gaseous MnCp(CO)(NH3), name: ammine(carbonyl)(cyclopentadienyl)manganese
functional: ωB97M-V//ωB97X-D3(BJ)
remark: spin-contaminated
Mn-centred 3d character of the orbital holding the additional electron in the fragmented anion: 38 %
C-centred 2p character of the orbital holding the additional electron in the fragmented anion: 36 %
O-centred 2p character of the orbital holding the additional electron in the fragmented anion: 21 %
fraction of the fragmented anion's excess-electron orbital lying outside the occupied free-atom shells: 5 %
rms radius of the added electron's orbital after fragmentation of the anion: 1.7 Å